Simulation summary

1. trigonal Na9Ga25N25 (#156): DFT (PBEsol) net spin moment 0.00 μB per atom
2. hexagonal BaSn5 (#191): r2SCAN meta-GGA enthalpy of formation -0.28 eV per atom